DFT results

* α-cristobalite SiO2(101) slab bearing 4.9 single silanols (≡Si-OH) per square nanometer of surface, band of the Si-O stretch of OH bonded to Si (the lower in wavenumber of 2 such; one mode per cell) at the reacting site before the step O-Hf(C5H5)(NMe2)2* → O-HfH(C5H5)(NMe2)* + MeN=CH2 (earlier: HfCp(NMe2)3 binds at O-H and loses NMe2 as HNMe2), computational cell 1.6 nm² in area: rev-vdW-DF2 average length of the stretching bonds 1.648 Å